Calculated properties

Calculations on the Si-Hf pair (SiAl–HfAl) in AlN (charge +1, spin 1/2, about C1 symmetry, nucleus: N with 1 Si at 1.73 Å, 2 Al at 1.92 to 1.94 Å and 1 Hf at 2.13 Å, 2.13 Å from the atom with the most spin) with r2SCAN on HSE06 geometries (remark: sensitive to the k-mesh; in a test radical the isotropic part was over 25% off the all-electron value) yield an isotropic ¹⁴N hyperfine coupling a of 15.7 MHz and an axial ¹⁴N hyperfine coupling b (A∥ = a + 2b) of 1.35 MHz.